Simulation summary

PET-OMat-S (machine-learned potential) predicts that CuIn4 (space group Im-3m) has a polycrystalline P-wave velocity of 2.952 km/s, a transverse wave speed cT in a polycrystalline solid of 1.313 km/s and a ΘD (elastic) of 150.3 K.
DFT (LDA) gives MnGe (space group Pm-3m) (remark: doubtful: the cell is unstable against strain in DFT) a polycrystalline P-wave velocity of 5.467 km/s, a transverse wave speed cT in a polycrystalline solid of 2.429 km/s and a ΘD (elastic) of 358.6 K.
PET-MAD-S 1.6 (machine-learned potential) gives Zr7AlN2 (space group Fm-3m) a polycrystalline P-wave velocity of 5.856 km/s, a transverse wave speed cT in a polycrystalline solid of 3.226 km/s and a ΘD (elastic) of 406.1 K.
PET-OMAD-S (machine-learned potential) predicts that RuPtP (space group F-43m) has a polycrystalline P-wave velocity of 5.227 km/s, a transverse wave speed cT in a polycrystalline solid of 2.462 km/s and a ΘD (elastic) of 340.6 K.
DFT (r2SCAN) gives HfSi (space group Fm-3m) a polycrystalline P-wave velocity of 4.638 km/s, a transverse wave speed cT in a polycrystalline solid of 2.404 km/s and a ΘD (elastic) of 299.9 K.
BEEF-vdW gives HfMnRhGe (space group F-43m) a polycrystalline P-wave velocity of 5.054 km/s, a transverse wave speed cT in a polycrystalline solid of 2.653 km/s and a ΘD (elastic) of 360.0 K.
SevenNet-0 (machine-learned potential) gives Mn4Se3S (space group P-43m) (remark: not the ground state) a polycrystalline P-wave velocity of 4.322 km/s, a transverse wave speed cT in a polycrystalline solid of 1.914 km/s and a ΘD (elastic) of 218.8 K.
EAM (force field) gives ZrTiCo2 (space group Fm-3m) a polycrystalline P-wave velocity of 5.107 km/s, a transverse wave speed cT in a polycrystalline solid of 2.263 km/s and a ΘD (elastic) of 308.3 K.